First-principles data

ZrCuSiAs (P4/nmm), (100) surface, 3.6 Å film / PBEsol / work function Φ 4.76 eV
WGeSi (I4mm, tetragonal), Ga atom occupying a Si lattice site, on 1 of 9 sublattice sites / r²SCAN (remark: doubtful: it includes the strain energy of another functional's geometry) / ΔE_sub 0.27 eV
Mg2ZnSi3N6(010) surface (Cm, monoclinic), thickness t = 9.2 Å / PBE / mean nearest-neighbour (NN) spacing 1.775 Å / slab thickness between the outermost nuclei 8.479 Å / minimum atomic pair distance r_min 1.637 Å
Zr3Fe4Sb2 (P31m, trigonal), neutral Zr vacancy, 27-atom host supercell, chemical potentials taken from the elemental phases / PBEsol (remark: doubtful) / energy of formation 2.69 eV
CdZnSe2 (P3m1, trigonal) / LDA / maximum zone-centre vibrational frequency of the computational cell 217.7 1/cm
wurtzite InAs (P63mc) / PBE / formation energy from the elements -0.26 eV atom⁻¹ [measured: InAs (ZnS type, F-43m): formation enthalpy -57.7 kJ/mol (298 K)]
t-zirconium(IV) oxide / HSE06@PBE / calculated band gap E_g 6.07 eV [measured: band gap 5.8 eV (tetragonal)]
orthorhombic SrCuO2 / optB86b-vdW / density of states within about 0.2 eV of the Fermi energy 0.177 states/eV per atom